DFT results

Compound & Symmetry & Functional & Remark & ΔE_f [eV per atom] & measured \\
\hline
ScCuZr2O6 & I-42m & optB88-vdW & doubtful: it includes the strain energy of another functional's geometry & -3.00 & - \\
HfPt2Te6 & C2/m & DFT (PBE) & doubtful: it includes the strain energy of another functional's geometry & -0.40 & - \\
Ag3Cu3AlSn & Pm & r2SCAN+D3(BJ) & doubtful: it includes the strain energy of another functional's geometry & 0.04 & - \\
Mo2C & Pbcn & DFT (r2SCAN) & doubtful: it includes the strain energy of another functional's geometry & -0.17 & formation enthalpy = -52.3 kJ/mol (orthorhombic, 298 K) \\